W2Mo3 (C2/m), (001) surface, 8.1 Å film; PBEsol; density of states N(E) averaged over approximately EF ± 0.2 eV 0.910 states/eV per atom
1T-stannic sulfide, ultrathin sheet, thickness of 3 layers; HSE06@PBE; calculated bandgap 2.27 eV [observed: SnS2 (P-3m1): band gap = 2.27 eV (monolayer)]